At the GGA-PBEsol level, CoFe (#65) (-1% uniaxial deformation along [001]) (remark: doubtful) shows an average DOS within approximately ±0.2 eV of the Fermi level of 0.905 states/eV per atom, an avg. Fermi velocity v_F of 3.455 10⁵ m/s and an E_strain of 0.948 meV atom⁻¹.

According to GGA-PBE, Fe2CoCu (P2/m) (+2.4% biaxial strain in the (001) plane) has an average DOS within approximately ±0.2 eV of the Fermi level of 0.920 states/eV per atom, an avg. Fermi velocity v_F of 2.851 10⁵ m/s, a spin polarization around the Fermi energy of -60.45 %, a largest on-site spin moment of 2.607 Bohr magnetons, an E_strain of 12.77 meV atom⁻¹ and an average in-plane stress (tensile positive) of 7.040 GPa.

According to r²SCAN, InAuPdBi (F-43m) has an average DOS within approximately ±0.2 eV of the Fermi level of 0.826 states/eV per atom and an avg. Fermi velocity v_F of 5.257 10⁵ m/s.

At the r²SCAN level, Cr2AlNbSe6 (#146) ((0001)-plane biaxial strain: -0.75%) shows an average DOS within approximately ±0.2 eV of the Fermi level of 0.245 states/eV per atom, a spin polarization around the Fermi energy of -96.89 % and a largest on-site spin moment of 2.887 Bohr magnetons.

According to GGA-PBEsol, CoCu (P63/mmc) has an average DOS within approximately ±0.2 eV of the Fermi level of 1.007 states/eV per atom, an avg. Fermi velocity v_F of 3.287 10⁵ m/s, a spin polarization around the Fermi energy of -67.59 % and a largest on-site spin moment of 1.711 Bohr magnetons.

At the PBEsol+D3(BJ) level, Cu6GaGe (Pmm2) shows an average DOS within approximately ±0.2 eV of the Fermi level of 0.278 states/eV per atom.

At the PBE+SOC level, a sheet of GeSSe shows an average DOS within approximately ±0.2 eV of the Fermi level of 0.142 states/eV per atom.

At the GGA-PBEsol level, Pt2ZnSn (#216) shows an average DOS within approximately ±0.2 eV of the Fermi level of 0.496 states/eV per atom and an avg. Fermi velocity v_F of 6.831 10⁵ m/s.